Calculations on gaseous HNiPr2 (name: diisopropylamine) with ωB97X-D3(BJ) yield a Hirshfeld (stockholder) charge of each CH3 group of 0.01 e, a min. signed Hirshfeld charge on one CH unit of 0.03 e, a most positive stockholder (Hirshfeld) charge on a single CH moiety of 0.04 e and a net charge on the NH group from Hirshfeld population analysis of -0.09 e.